Calculated properties

When Co$_2$PtSi$_4$Ti in Pm (uniaxial [100] strain of -1%) is calculated with GGA-PBE, the longest Pt–X distance (X = first-shell neighbor) is 2.902 Å and the mean strain normal to the load axis is 0.530 %.
We ran GGA-PBEsol on CoFe$_2$Ni$_2$Pt$_3$ in Pmm2 (+1% isotropic strain within the (001) plane) and found that its longest Pt–X distance (X = first-shell neighbor) is 2.652 Å and its relative change in the (001) interplanar spacing is -1.090 %.
We ran GGA-PBEsol on Fe$_2$NiPt in Pmmm (+2% isotropic strain within the (001) plane) and found that its longest Pt–X distance (X = first-shell neighbor) is 2.667 Å and its relative change in the (001) interplanar spacing is -1.134 %.
When MnCoPtNi in Imma (-2% biaxial strain in the (001) plane) is calculated with GGA-PBEsol, the longest Pt–X distance (X = first-shell neighbor) is 2.594 Å and the relative change in the (001) interplanar spacing is 1.145 %.
When MnFePtNi in Pmmm (-3% uniaxial strain along [001]) is calculated with GGA-PBEsol, the longest Pt–X distance (X = first-shell neighbor) is 2.612 Å and the mean strain normal to the load axis is 1.230 %.
We ran GGA-PBE on PtNiGeSi in Pm (-1.5% biaxial strain in the (001) plane) and found that its longest Pt–X distance (X = first-shell neighbor) is 2.989 Å and its relative change in the (001) interplanar spacing is 1.630 %.
We ran r²SCAN on CaPtGa in Pnma and found that its longest Pt–X distance (X = first-shell neighbor) is 2.627 Å.
When PtS$_4$Ta in P2/m (pressurized to 0.5 GPa) is calculated with r2SCAN+D3(BJ), the longest Pt–X distance (X = first-shell neighbor) is 2.421 Å and the ΔV/V is -1.383 %.